| Formula | Space group | Case | Method | Remark | Defect formation energy [eV] |
|---|---|---|---|---|---|
| monoclinic ordered Zr0.5Ti1.5VSi3 | Pm, No. 6 | neutral Zr-on-Ti antisite defect (next to 8 Si, 2 Ti and 2 Zr), 24-atom supercell, referenced to the pure elements | r2SCAN+SOC | doubtful: it includes the strain energy of another functional's geometry | 0.16 |